Calculated properties

Compound & Symmetry & System & Functional & Result \\
\hline
MoIrCo$_5$Al & Amm2, #38 & - & GAM & V/N 11.8 Å3/atom \\
Cs$_2$PF$_6$ & Fm-3m, #225 & - & PBEsol & G$_{Hill}$ 6.07 GPa; E$_{Hill}$ 16.29 GPa; C$_{11}$ 25.11 GPa; C$_{12}$ 13.31 GPa; C$_{44}$ 6.18 GPa; Poisson's ratio ν$_H$ in the Hill approximation 0.343 \\
In$_2$Ga$_3$P$_4$As & Cm, #8 & - & GW (G0W0 from r2SCAN) & calculated lowest direct bandgap 1.743 eV \\
Sc$_6$Ru$_4$FeCo & P4/mmm, #123 & uniaxially strained by +3% along [100], zero transverse strain & HSE06 & net magnetization 0.27 μB per atom \\